Calculated properties

## NaCu$_3$F$_7$ (space group C2/c, #15)
DFT (PBE) results
remark: doubtful
net magnetization: 0.09 μ_B/atom

## CdHgSe$_2$ (space group P3m1, #156)
HSE06 hybrid DFT results
theoretical lowest direct band-gap energy E$_{dir}$: 0.631 eV